Computed values

Q: What does rev-vdW-DF2 give for Ti(C5Me5)(OMe)3 adsorbed on bare C54-TiSi2(001) (coverage 0.64 per nm², intact) (remark: not checked against measurements; partly dissociated, with a bond stretched by over 18%; the thin slab distorts; the surface is metastable, as it has a lower form)?
A: The ΔE_ads (negative means binding) is -3.16 eV.

Q: What does r²SCAN ΔSCF on r²SCAN+rVV10 geometries give for an F atom (bonded to Mo) of intact adsorbed MoF6 on clean Ru(0001) surface (coverage 0.99 per nm²) (remark: not checked against measurements; at best metastable, as a reacted form is lower)?
A: The F 1s core-level shift (CLS) from F bound to Mo in gas-phase MoF₆ after conversion to the vacuum scale by adding the adsorbate-free surface's work function is -5.31 eV, the initial-state contribution to the F 1s core-level shift relative to F bonded to Mo in gas-phase MoF₆, with the work function of the adsorbate-free surface added is -2.65 eV and the final-state term of ΔBE(F 1s) vs. F bonded to Mo in gas-phase MoF₆, after adding the work function Φ of the adsorbate-free surface is -2.66 eV.

Q: What does r²SCAN give for tantalum impurity at the CSL Σ5 (210)[001] symmetric tilt boundary in fcc iridium (one solute atom per 0.83 nm²) (remark: only its sign was checked against measurements; the fracture surfaces are metastable)?
A: The Rice-Wang change in work of separation per solute atom, solute at its most stable site on either fracture surface (negative if embrittling) is -0.13 eV and the solute-induced change in work of separation, with the solute at its most stable site on either fracture surface is -0.03 J/m².

Task: estimate the r²SCAN on HSE06 geometries result for a pair made of interstitial C and substitutional Sb in Si (charge 0, spin 1/2, about Cs symmetry, nucleus: Si with 3 Si at 2.35 to 2.37 Å and 1 Sb at 2.66 Å, 5.86 Å from the atom with the most spin) (remark: the isotropic part lacks core polarization).
Answer: A_iso(²⁹Si) -99.8 MHz and ²⁹Si dipolar hyperfine coupling T (A∥ = a_iso + 2T) -11.2 MHz